Simulation summary

| Crystal | Space group | Case | Theory | Ionization energy [eV] |
|---|---|---|---|---|
| In₃As₂Sb | Cmc2₁ | (110) surface plane, 13.0 Å film | r2SCAN | 5.04 |
| ordered AlP₀.₄As₀.₆ | C2 | (100) surface plane, 4.4 Å film | vdW-DF-cx | 4.86 |
| La2NiTiO6 | P21/c | (010) surface, 11.1 Å film | r2SCAN | 5.40 |
| In4AlP4Sb | I-4m2 | (100) surface, 4.2 Å film | r2SCAN | 4.74 |
| Na₂PtTe₂ | Cmc2₁ | (010) surface plane, 11.4 Å film | HSE06 | 4.85 |
| Ge₃Se₂Te | P2₁/m | (010) surface plane, 8.1 Å film | LDA | 4.81 |
| SrLaAuSTe₂ | Cmcm | (010) surface plane, 14.4 Å film | PBEsol | 3.54 |
| CsKPdH₄ | I4̄m2 | (100) surface plane, 6.1 Å film | HISS+SOC | 5.56 |